Simulation summary

HSE06 gives cubic Cr₃W₅ in Im-3m, no. 229 a computed band gap of 0.00 eV.
r2SCAN predicts that spinel CdAl₂O₄ in Fd-3m, no. 227 (+3% [110]/[001] shear strain) has a lowest optical phonon at the zone centre (negative if imaginary) of 140.6 cm⁻¹, a mean electronic relative permittivity of 3.447 and a long-wavelength refractive index (mean over directions) of 1.857.